Computed values

| crystal | space group | system | theory | result |
|---|---|---|---|---|
| monoclinic OsAsSe | P2₁/c, no. 14 | - | r²SCAN | calculated E_gap 1.29 eV |
| cubic Nb₆PdPt(110) surface | Pm3̄, no. 200 | - | r²SCAN | work function 3.98 eV |
| WRh3 | P63/mmc | elements: metals | r²SCAN | ΔE for the lowest-energy site swap of two unlike atoms 1.32 eV |
| Ca7TiN6 | Ibam | - | r²SCAN | modulus of rigidity 49 GPa; modulus of elasticity 125 GPa |
| NbVC2 | R-3m | (10-14) surface | r²SCAN | surface energy 1.39 J/m^2 |
| K2CaBr4 | Pbam | - | r2SCAN+rVV10 | atomic volume 33.6 Å3/atom |
| hexagonal Mg₂Ti₃O₈ | P6₃mc, no. 186 | - | r²SCAN | modulus of rigidity 70 GPa; modulus of elasticity 181 GPa |
| FeSi15(CN2)8N16 | P1 | - | r2SCAN0 | E_form -0.71 eV per atom |